Calculated properties

r²SCAN, of the electrons alone, at long wavelengths run on Ge3Sb2O9 (space group P63/m) finished: n_max − n_min = 0.067, index of refraction (n) = 1.884
HSE06, of the electrons alone, at long wavelengths run on Hf3GeO8 (space group I-42m) finished: n_max − n_min = 0.065, index of refraction (n) = 2.067
r²SCAN, of the electrons alone, at long wavelengths run on MoCa3O6 (space group #14) finished: n_max − n_min = 0.049, index of refraction (n) = 2.097
r²SCAN, of the electrons alone, at long wavelengths run on M-type TaHoO4 finished: n_max − n_min = 0.123, index of refraction (n) = 2.079